Computed values

[DFT-LDA] NaRb2AsF6 (Fm-3m), Mg-for-Na substitution, on 1 of 4 sublattice sites (remark: doubtful: it includes the strain energy of another functional's geometry): energy of substitution = 0.18 eV
[DFT (PBEsol)] Ge8S3Te5 (Cm), neutral vacancy on the Te sublattice (site 3 of 3), simulation box of 32 atoms: mean radial displacement of the defect's first coordination shell (positive outward) = -0.225 Å, max. displacement of host atoms = 0.606 Å
[PBE0] PbBPO5 (P3121), neutral Li interstitial, simulation box of 24 atoms: calculated max. energy gap near E_F = 3.680 eV, calculated HOMO-LUMO energy gap ΔE_HL = 1.842 eV, net spin magnetization integrated over the cell = 1 Bohr magnetons, highest spin magnetic moment among all atomic sites = 0.104 Bohr magnetons
[r²SCAN+SOC] NbTe5 (Cmcm), sheet, 1 layer (remark: doubtful: it includes the strain energy of another functional's geometry): heat of formation = -0.24 eV atom⁻¹
[HSE12s] Ag4GeSb3Te8 (R-3m): N(E) within ~0.4 eV of E_F = 0.234 states/eV per atom
[DFT (PBEsol)] Ni3PtCr (100) (C2/m), film thickness 6.3 Å (remark: doubtful): N(E) within ~0.2 eV of E_F = 1.467 states/eV per atom
[hybrid DFT (HSE06)] La2Au4ZnGa3 (P-4m2), Li substituting for Ga (5-fold site), 1 in 12: N(E) within ~0.4 eV of E_F = 0.470 states/eV per atom
[DFT (PBEsol)] Zr2TiS6, sheet: valence band maximum below the vacuum level = 6.15 eV
[DFT (PBEsol)] CdHg4Zn2Te7 (Imm2), Bi substituting for Te (site 3 of 7), 1 in 14: energy of substitution = 1.35 eV
[MS-PBEl] BiGa4Au3Sr2 (C222), Cd-for-Au substitution (5-fold site), on 1 of 9 sublattice sites: N(E) within ~0.4 eV of E_F = 0.362 states/eV per atom
[r²SCAN+D3(BJ)-ATM] GaNbZr (100) (P4/nmm), film thickness 5.7 Å: N(E) within ~0.2 eV of E_F = 1.058 states/eV per atom
[PET-OMAD-S (machine-learned potential)] RhIrTi4 (P4/mmm): bulk modulus K = 165 GPa
[MS-B86bl] CuMoZr2 (Fm-3m), W-for-Mo substitution, on 1 of 8 sublattice sites: N(E) within ~0.4 eV of E_F = 0.711 states/eV per atom
[hybrid DFT (HSE06)] AlZn2PtY4 (R-3m): N(E) within ~0.2 eV of E_F = 0.410 states/eV per atom
[DFT (PBEsol)] Al3In5PSb7 (Pm), Sn-for-Sb substitution (site 4 of 7), on 1 of 14 sublattice sites: energy of substitution = 0.76 eV
[DFT (r2SCAN)] La2NiZn3 (Pmm2): N(E) within ~0.4 eV of E_F = 0.807 states/eV per atom